detailed balance with unit sticking on r2SCAN+rVV10//rev-vdW-DF2 predicts that Sc(MeCp)3 adsorbed on Sc/Si-terminated ScSi(010) (axes c < a < b) (remark: the same calculation in rev-vdW-DF2 missed its lab check on binding energies; an adsorbed state has a lower form, perhaps behind a barrier) has a log10 k$_{des}$ (s⁻¹) at 200 °C of -1.5, a log10 k$_{des}$ (s⁻¹) at 300 °C of 2.3 and a log10 k$_{des}$ (s⁻¹) at 400 °C of 4.9.